Computed values

## 4H-silicon carbide, nitrogen interstitial, 4H polytype, charge +2, spin 1/2, about Cs symmetry, nucleus: C with 4 Si at 1.84 to 1.90 Å, 2.73 Å from the atom with the most spin, mean of 2 alike
r²SCAN on HSE06 geometries results
remark: in a test radical the isotropic part was over 25% off the all-electron value
isotropic HFCC for ¹³C: 9.40 MHz
b(¹³C) (where A∥ = a + 2b): 3.10 MHz

## O-site vacancy in the amorphous phase of Ga₂O₃, 180-atom model no. 7, EF = E_CBM, chemical potential from ½O₂
DFT (r2SCAN) results
remark: a learned potential made the glass; not checked against measurements; corrected for the glass's own relaxation
combined formation (lowest) and long-range migration energy, E_f + Eb, in the +2 charge state: 4.37 eV